LaNi₉Si₃ [C2/m]
functional: r²SCAN
formation energy per atom: -0.41 eV atom⁻¹